DFT results

| compound | space group | system | theory | result |
|---|---|---|---|---|
| ZnCuY | P31m, trigonal | - | r²SCAN | average DOS within approximately ±0.4 eV of the Fermi level 0.656 states/eV per atom |
| Sn3Ge11 | R3m | Al substituting for Sn (site 2 of 3), 1 in 9 | HSE06 | average DOS within approximately ±0.4 eV of the Fermi level 0.087 states/eV per atom |
| InIr7 | Fm-3m, cubic | - | vdW-DF3-opt2 | average DOS within approximately ±0.4 eV of the Fermi level 0.830 states/eV per atom |
| Al3CuNi2 | P21/m, monoclinic | - | HSE06 | average DOS within approximately ±0.4 eV of the Fermi level 0.219 states/eV per atom |
| YbCd | Pm-3m | Sn substituting for Cd, 1 in 16 | r²SCAN-L | average DOS within approximately ±0.4 eV of the Fermi level 0.568 states/eV per atom |
| Ni6PtFe7 | P4/mmm, tetragonal | Mn(Fe) (site 1 of 4), doped with 7.14% manganese | r²SCAN | average DOS within approximately ±0.4 eV of the Fermi level 0.642 states/eV per atom; spin polarisation in the vicinity of the Fermi level -55.40 %; cell spin magnetic moment 49.04 Bohr magnetons; largest atomic spin magnetic moment 3.463 Bohr magnetons |
| V2CGe | R3m, rhombohedral | neutral Va(C), supercell size: 28 atoms | HSE06 | average DOS within approximately ±0.4 eV of the Fermi level 0.392 states/eV per atom |
| Al2Cu3Y | Cmcm, orthorhombic | La(Y), 1-in-4 replacement | vdW-DF2 | average DOS within approximately ±0.4 eV of the Fermi level 0.439 states/eV per atom |